Calculated properties

Task: estimate the r2SCAN+U result for cubic Cs2NaNpF6 (Fm-3m).
Answer: modulus of the sodium nuclear quadrupole coupling e²Qq/h 0.115 MHz, highest ν_NQR(Na) 0.057 MHz, electric field gradient Vzz at F 0.93 ×10²¹ V/m² and ηQ(F) 0.23